Simulation summary

Formula	Case	Theory	Remark	WF of the uncoated surface [eV]
pristine Cu(100)	ordered monolayer of the carboxylic acid C9H18O2 (R-COOH → RCOO* + ½ H2, R = octyl), surface density 3.94 molecules per nm², 1 in each cell	optB88-vdW on rev-vdW-DF2 geometries	not checked against measurements; noisy by about 0.05 eV	4.82